DFT results

Q: What does HISS give for a Pd-on-Hf substitution in monoclinic hafnium oxide (spin magnetic moments of 1 and 0 μB in charge states -1 and -2, respectively, metastable in charge state -1) (remark: a lower electronic state was found; the carrier changes its orbital on the way; such barriers missed their lab check, and real ones can be far lower)?
A: The E<sub>b</sub> (Marcus), electron capture, q = -1 is 1.24 eV.

Q: What does HISS give for a Pt substitutional neighboring a H interstitial in diamond cubic silicon (N↑ − N↓ equivalent to 0 μB at q = +1 and 1 μB at q = 0) (remark: other motions may carry the capture; one vibration describes it poorly; such barriers missed their lab check, and real ones can be far lower)?
A: The Marcus barrier for hole capture in charge state 0 is 0.07 eV.